Simulation summary

amorphous SiO₂ surface model (OH coverage = 4.1 nm⁻²), band of the torsion of OH bonded to Si (the lower in wavenumber of 2 such; one mode per cell) at the reacting site after the step O-H* + SiMe3(NMe2) → O-SiMe2(NMe2)* + CH4, A_cell = 1.5 nm² by rev-vdW-DF2 (remark: such values missed their lab check in r2SCAN+rVV10; one small patch, and a learned potential made the glass; the product may have lower forms) -> harmonic wavenumber 789 cm⁻¹
a shorted capacitor of tetragonal (P4mm) BaTiO3 (001) between RuO2-ended SrRuO3(001) electrodes, 9 cation planes thick, ending in BaO, cubic perovskite SrRuO3 strained to fit the film, abrupt single-domain model, polarity named as it started, planes counted from the interface that the polarization points away from by r²SCAN+rVV10 (remark: not checked against measurements; the film lost most of its polarization as it relaxed) -> electronic density of states D(E_F) in cation layer 1 0.024 per eV per cation, electronic density of states D(E_F) in cation layer 2 0.036 per eV per cation, electronic density of states D(E_F) in cation layer 3 0.00096 per eV per cation, electronic density of states D(E_F) in cation layer 4 0.0014 per eV per cation, electronic density of states D(E_F) in cation layer 5 4.7e-05 per eV per cation, electronic density of states D(E_F) in cation layer 6 0.0015 per eV per cation
gaseous TeI3⁺, cation of: tellurium triiodide by ωB97M-V//ωB97X-D3(BJ) -> spin multiplicity of the lowest electronic state 1
amorphous InGaO_x (In/Ga = 1/2), O atom (bonded to 3 In and 1 Ga; 2.90 Å from the defect) at interstitial H (charge +1; as a hydroxyl; nearest metals Ga at 2.3 Å, In at 2.5 Å, Ga at 2.7 Å, Ga at 2.8 Å and In at 3.1 Å) by DFT-r2SCAN (remark: not checked against measurements; a learned potential made the glass; without the cell's charged background, about 0.2 eV higher per unit of positive charge; with the core hole its sign may differ) -> initial-state chemical shift of the O 1s binding energy from its mean in the defect-free film 0.38 eV, initial-state O 1s core-level binding energy shift relative to the same atom in the defect-free structure 0.03 eV